Computed values

- Ta4W3Mn [P4/mmm]: r²SCAN elastic constant (C11) 397 GPa, elastic constant (C12) 197 GPa, elastic constant (C13) 173 GPa, elastic constant (C33) 414 GPa, elastic constant (C44) 82.4 GPa, elastic constant (C66) 75.5 GPa
- Fe3Ir [Immm]: r²SCAN plasma frequency 5.28 eV, rms Fermi velocity 6.03 ×10⁵ m/s, resistivity times mean free path 11.7 ×10⁻¹⁶ Ω m², lowest plasma frequency 5.01 eV, highest plasma frequency 5.49 eV, resistivity times mean free path along best axis 11.1 ×10⁻¹⁶ Ω m²
- monoclinic CsBiPdF₆ [Cm]: r²SCAN shifted to the HSE06 gap refractive index at long wavelengths 1.61, electronic permittivity 2.59, refractive index at 589 nm 1.63, birefringence at long wavelengths 0.063, birefringence at 589 nm 0.069, Abbe number 38
- Cu3N [Pm-3m]: r²SCAN energy of formation 0.24 eV/atom; vs lab value: formation enthalpy = 74.4 kJ/mol (D0_9, 298.15 K)
- orthorhombic Sc₂Zr₃In₃ [Pmmm]: r²SCAN elastic constant (C11) 120 GPa, elastic constant (C12) 55.7 GPa, elastic constant (C13) 82.9 GPa, elastic constant (C22) 130 GPa, elastic constant (C23) 69.6 GPa, elastic constant (C33) 91.5 GPa
- orthorhombic MgMoPoO₆ [P2₁2₁2]: r²SCAN+rVV10 hole density of states mass 5.1 m_e, effective density of valence states at 300 K 2.9e+20 per cm³, distance to the next valence band 0.09 eV
- monoclinic K₃Tl₂Br₅ [C2/m]: r²SCAN+rVV10 electron mass (along b) 0.51 m_e, electron mass (at 10° from a) 0.72 m_e, electron mass (at 10° from the normal to the ab plane) 4.8 m_e
- monoclinic hafnium tritelluride [P2₁/m]: r²SCAN+rVV10 (remark: metallic, and in good metals electrons carry most of the heat) electronic thermal conductivity by Wiedemann Franz at 300 K (r2SCAN) 6.1 W/(m K), bulk over shear modulus 1.79, longitudinal sound speed 2.74 km/s, transverse sound speed 1.55 km/s, mean sound speed 1.72 km/s, Debye temperature 167 K, minimum lattice thermal conductivity 0.34 W/(m K)
- tetragonal In₂Ga₉Al [P4/mmm]: r²SCAN colour CIELAB (L*) 96, colour CIELAB (a*) 0.00, colour CIELAB (b*) 0.00, colour CIELAB (C*) 0.00
- Fe3Rh4Ga [P4/mmm]: r²SCAN (remark: metallic, and in good metals electrons carry most of the heat) bulk over shear modulus 2.50, longitudinal sound speed 5.73 km/s, transverse sound speed 2.93 km/s, mean sound speed 3.28 km/s, Debye temperature 411 K, minimum lattice thermal conductivity 1.1 W/(m K)
- tetragonal Ca₂RuRhGe₂ [P-4m2]: r²SCAN colour CIELAB (L*) 74, colour CIELAB (a*) 0.00, colour CIELAB (b*) 8, colour CIELAB (C*) 8
- monoclinic NaCa₅O₆ [C2/m]: r²SCAN electrons per atom (filled shells, O 2p) 5.3, band centre from the Fermi level (filled shells, O 2p) -0.91 eV
- cubic MgPtAuZn [F-43m]: r²SCAN states at the Fermi level 0.29 per eV per atom
- monoclinic Y₆Bi₃As₂Te [C2/m]: r²SCAN+rVV10 interband ε2 (3 eV) 13, interband ε2 (5 eV) 10
- monoclinic Nb₂FeP [P2₁/m]: r²SCAN electrons per atom (filled shells, Nb 4d) 4.4, band centre from the Fermi level (filled shells, Nb 4d) -2.69 eV, electrons per atom (filled shells, Fe 3d) 6.8, band centre from the Fermi level (filled shells, Fe 3d) -2.40 eV, electrons per atom (filled shells, P 3p) 3.6, band centre from the Fermi level (filled shells, P 3p) -5.11 eV
- tetragonal Ni₄IrPd₃ [I4/mmm]: r²SCAN interband ε2 (3 eV) 12, interband ε2 (5 eV) 5.0